{"formula": "Cu2SO4", "sg": "Fddd", "xc": "r²SCAN+rVV10", "elastic stiffness constant C44 [GPa]": 15.4, "elastic stiffness constant C55 [GPa]": 20.9, "elastic stiffness constant C66 [GPa]": 20.0}
{"formula": "monoclinic Pt2AgGe4", "sg": "C2/m", "xc": "r²SCAN", "elastic stiffness constant C46 [GPa]": -4.9}
{"formula": "rhombohedral InRhF6", "sg": "R-3", "xc": "r²SCAN", "elastic stiffness constant C15 [GPa]": -2.5}
{"formula": "Sc2NiIrAl4", "sg": "Amm2", "xc": "r²SCAN", "elastic stiffness constant C44 [GPa]": 52.9, "elastic stiffness constant C55 [GPa]": 72.3, "elastic stiffness constant C66 [GPa]": 107}
{"formula": "orthorhombic LaMg2Cu", "sg": "Cmcm", "xc": "r²SCAN", "elastic stiffness constant C44 [GPa]": 26.2, "elastic stiffness constant C55 [GPa]": 47.5, "elastic stiffness constant C66 [GPa]": 32.4}
{"formula": "LiHSeO3", "sg": "P212121", "xc": "r²SCAN", "elastic stiffness constant C44 [GPa]": 12.7, "elastic stiffness constant C55 [GPa]": 14.7, "elastic stiffness constant C66 [GPa]": 10.8}
{"formula": "orthorhombic Zr6C2O", "sg": "Pnnm", "xc": "r²SCAN", "elastic stiffness constant C44 [GPa]": 63.0, "elastic stiffness constant C55 [GPa]": 54.6, "elastic stiffness constant C66 [GPa]": 61.7}
{"formula": "monoclinic Y3GeOS", "sg": "P2_1/m", "xc": "r²SCAN", "elastic stiffness constant C11 [GPa]": 120, "elastic stiffness constant C12 [GPa]": 57.8, "elastic stiffness constant C13 [GPa]": 34.0, "elastic stiffness constant C22 [GPa]": 144, "elastic stiffness constant C23 [GPa]": 33.9, "elastic stiffness constant C33 [GPa]": 140}
{"formula": "orthorhombic BaSrPdSi3", "sg": "Fmmm", "xc": "r²SCAN", "elastic stiffness constant C11 [GPa]": 146, "elastic stiffness constant C12 [GPa]": 32.4, "elastic stiffness constant C13 [GPa]": 46.4, "elastic stiffness constant C22 [GPa]": 101, "elastic stiffness constant C23 [GPa]": 29.6, "elastic stiffness constant C33 [GPa]": 140}
{"formula": "monoclinic Mg8RuZn2", "sg": "C2/m", "xc": "r²SCAN", "elastic stiffness constant C46 [GPa]": 3.6}
{"formula": "tetragonal MoFe2Pt3", "sg": "P4/mmm", "xc": "r²SCAN", "elastic stiffness constant C11 [GPa]": 481, "elastic stiffness constant C12 [GPa]": 80.9, "elastic stiffness constant C13 [GPa]": 164, "elastic stiffness constant C33 [GPa]": 363, "elastic stiffness constant C44 [GPa]": 128, "elastic stiffness constant C66 [GPa]": 70.7}
{"formula": "monoclinic Pr2OSe2", "sg": "P2_1/c", "xc": "r²SCAN", "elastic stiffness constant C46 [GPa]": -1.4}
{"formula": "monoclinic Rb2Si2S5", "sg": "C2/c", "xc": "r²SCAN+rVV10", "elastic stiffness constant C11 [GPa]": 32.1, "elastic stiffness constant C12 [GPa]": 12.6, "elastic stiffness constant C13 [GPa]": 13.2, "elastic stiffness constant C22 [GPa]": 30.5, "elastic stiffness constant C23 [GPa]": 12.3, "elastic stiffness constant C33 [GPa]": 30.4}
{"formula": "triclinic C18H12AuS12", "sg": "P-1", "xc": "r²SCAN+rVV10", "elastic stiffness constant C44 [GPa]": 9.5, "elastic stiffness constant C55 [GPa]": 18.7, "elastic stiffness constant C66 [GPa]": 5.3, "elastic stiffness constant C14 [GPa]": 2.9, "elastic stiffness constant C15 [GPa]": -6.9, "elastic stiffness constant C16 [GPa]": -2.4}
{"formula": "orthorhombic BeB2C2", "sg": "Pmmn", "xc": "r²SCAN", "elastic stiffness constant C44 [GPa]": 68.5, "elastic stiffness constant C55 [GPa]": 324, "elastic stiffness constant C66 [GPa]": 68.0}
{"formula": "monoclinic BiNb2O6", "sg": "C2/m", "xc": "r²SCAN", "elastic stiffness constant C46 [GPa]": 8.2}